* tetragonal Ni₄Si (space group I4/m, no. 87): r2SCAN meta-GGA K0 238 GPa
* cubic LiPd₂Be (space group Fm3̄m, no. 225), (110) face: r2SCAN meta-GGA WF 3.85 eV